DFT results

Calculations on Pb1 Rb2 S4 Th1 (P2/m, #10) with DFT-r2SCAN yield a theoretical largest gap near E_F of 2.260 eV and a theoretical E_LUMO − E_HOMO of 2.260 eV.
Calculations on Re substituting for Mg in Mg2Si (Fm-3m) (1 in 32) with DFT-r2SCAN yield a theoretical largest gap near E_F of 0.310 eV and a theoretical E_LUMO − E_HOMO of 0.000 eV. When undoped Mg2Si (Fm-3m) is measured, the band gap is 0.78 eV (0 K).
With MS-B86bl, we obtain for Ga5 In1 S6 (P3m1, #156) a theoretical largest gap near E_F of 1.700 eV and a theoretical E_LUMO − E_HOMO of 1.700 eV.
Calculations on a neutral Ga vacancy in CuGaCl2I2 (P1) (36-atom cell) with CAM-B3LYP (remark: doubtful) yield a theoretical largest gap near E_F of 2.812 eV and a theoretical E_LUMO − E_HOMO of 2.812 eV.
With HISS, we obtain for Sn1 Te5 Tl2 (Fmmm, #69) (remark: doubtful: the k-mesh, or the interpolation on it, may be too coarse) a theoretical largest gap near E_F of 0.585 eV and a theoretical E_LUMO − E_HOMO of 0.585 eV. In experiments on Sn1 Te5 Tl2 (phase not stated), the band gap is 0.25 eV (Seebeck curve shape).
Calculations on InAl3P3As (P1) with DD-r2SCANH yield a theoretical largest gap near E_F of 2.408 eV and a theoretical E_LUMO − E_HOMO of 2.408 eV.
With DFT-PBEsol, we obtain for Cd5InHg2Zn4S12 (P3m1) (far pair) a theoretical largest gap near E_F of 0.335 eV and a theoretical E_LUMO − E_HOMO of 0.000 eV.
With DFT-HSE06, we obtain for an Ir substitutional on Cd in wurtzite cadmium(II) sulfide (P63mc, #186) (sublattice concentration 1/18) a theoretical largest gap near E_F of 1.364 eV, a theoretical E_LUMO − E_HOMO of 1.364 eV, a M_tot per cell of 3 μB and a largest local magnetic moment (spin contribution) of 1.882 μB. In experiments on undoped CdS (P63mc), the band gap is 2.4 eV (295 K).